Computed values

CrW2Ta2Ti (No. 12), +1.2% uniaxial strain along [100] by r²SCAN+rVV10 => calculated band gap E_g 0.00 eV
Al2YInN4 (No. 111) by r²SCAN => E_f -1.10 eV atom⁻¹
ZrTa2C3 (C2/m) by r²SCAN => E_f -0.88 eV atom⁻¹
Zr2SrPbO6 (No. 38) by PBEsol => average volume per atom 14.3 A^3/atom
InGa6N7 (No. 166) by PET-OMat-S (machine-learned potential) => elastic stiffness c44 107.2 GPa, ν_H 0.240, aggregate compressional wave velocity V_P 6.909 km s⁻¹, transverse wave speed c_T in a polycrystalline solid 4.040 km s⁻¹, Debye characteristic temperature from elastic data 614.2 K
YOBiS2 (No. 129) by r²SCAN+D3(BJ) (remark: without LO-TO splitting) => highest Γ-point phonon frequency 532 cm-1
CdBeO2 (No. 156), on the lattice of BeZnO2 by PBE => ⟨d_NN⟩ 1.683 angstrom, mean bond length between the Cd site and its 4 nearest neighbours 2.049 angstrom
AlGa5SbAs5 (No. 6) by GFN1-xTB (tight binding) => lowest optical-branch frequency at the BZ center (negative for an imaginary mode) 19.75 cm-1
GaSc2N3 (No. 139) by PBEsol => calculated minimum direct band gap 0.377 eV
cubic potassium tantalate by PBEsol (remark: doubtful) => harmonic average of the effective mass of holes over crystal directions 1.458 m0
Ge2MoCrTe6, 2D form, +1% uniaxial strain in its plane, at right angles to a shortest lattice vector by rVV10 => conduction band minimum below the vacuum level 4.93 eV
Al2TiBi3O9 (No. 123) by r²SCAN (remark: doubtful: it includes the strain energy of another functional's geometry) => E_f -2.21 eV atom⁻¹